Mn₂Al₂O₇ (P2/m) by DFT-r2SCAN -> bulk modulus 209 GPa
Pt3Se2 (P-3m1) by r2SCAN+rVV10 -> density 12.33 g/cm³, cohesive energy 4.87 eV/atom, states at Fermi level 0.56 per eV per atom
Cs₃MgCo₂FeO₈ (P4̄) by DFT-HSE06 -> volume 19.4 Å³/atom
Ir₃B (R3̄c) by DFT-r2SCAN -> density 18.93 g/cm³, energy above competing phases 272 meV/atom, cohesive energy 6.77 eV/atom, states at Fermi level 0.86 per eV per atom
Ti₂GeO₆ (P4₂/mnm) by DFT-HSE06 -> formation energy -2.66 eV/atom
RbSrSnNbO₆ (F4̄3m) by DFT-HSE06 -> calculated least direct gap 4.96 eV, calculated band gap with spin-orbit coupling 4.92 eV
W₃Fe₇Si₂ (P3m1) by DFT-r2SCAN -> calculated band gap 0.00 eV
Sc4CS4 (C2/m) by DFT-r2SCAN -> volume 18.4 Å³/atom
LiLu(NO₃)₃Cl (001) surface (P1) by DFT-r2SCAN -> surface energy 0.15 J/m2
HfHO (P4/nmm) by r2SCAN+rVV10 -> magnetic moment 0.00 μB/atom
ZnIn₂P₂Te (P3̄m1) by r2SCAN+rVV10 -> magnetic moment 0.00 μB/atom
AcCrGe3 (P63/mmc) by DFT-r2SCAN -> volume 21.1 Å³/atom
Sr₄ScV₃O₁₂ (Im3̄m), double counting: following, bands: r2scan, kelvin: 600 by r2SCAN+DMFT at 600 K -> magnetic ions' share of the states at the poorer edge of the gap by DMFT, taken as 0 if there is no gap or a wide band sets it 0.00 %
Mn₄Fe₃Se₈ (P3̄m1) by DFT-r2SCAN -> volume 19.4 Å³/atom
CrVF₇ (P1̄) by r2SCAN+U+rVV10 -> density 3.54 g/cm³, energy above competing phases 8 meV/atom
SbC2N2F5 (Cmcm) by diffusion Monte Carlo on cohesion (with LDA's fixed nodes) -> cohesive energy by diffusion Monte Carlo 4.39 eV per atom